polar orthorhombic hafnium oxide [Pca21, #29], Al–Ti defect pair (Al_Hf–Ti_Hf), charge 0, spin 1/2, about C1 symmetry, nucleus: O with 1 Al at 1.88 Å, 1 Hf at 2.23 Å and 1 Ti at 2.70 Å, with the most spin by HSE06 hybrid DFT (remark: a lower, rearranged state exists; the electron may be partly the host's own) -> oxygen-17 hyperfine interaction tensor eigenvalue closest to zero 64.2 MHz, ¹⁷O HFC principal value A_ii (second largest in magnitude) 65.0 MHz, oxygen-17 hyperfine interaction tensor eigenvalue farthest from zero -276 MHz, core-polarisation term of the isotropic ¹⁷O HFCC 97.6 MHz
alpha-alumina, interstitial Pt atom, charge +1, spin 1/2, about C1 symmetry, nucleus: O with 3 Al at 1.86 to 1.94 Å and 1 Pt at 2.02 Å, 2.02 Å from the atom with the most spin by HSE06 hybrid DFT -> oxygen-17 hyperfine interaction tensor eigenvalue closest to zero -24.2 MHz, ¹⁷O HFC principal value A_ii (second largest in magnitude) -24.4 MHz, oxygen-17 hyperfine interaction tensor eigenvalue farthest from zero -73.6 MHz, core-polarisation term of the isotropic ¹⁷O HFCC 12.6 MHz